With r2SCAN meta-GGA, we obtain for BaCa7Nb8F48 (P1) an atomic volume of 18.4 Å³ per atom.

Calculations on the V(Fe)[0] defect in MgFe2Ir4Al (P4/mmm, No. 123) with r2SCAN meta-GGA yield a change in net spin moment caused by a single vacancy of -6.97 μB.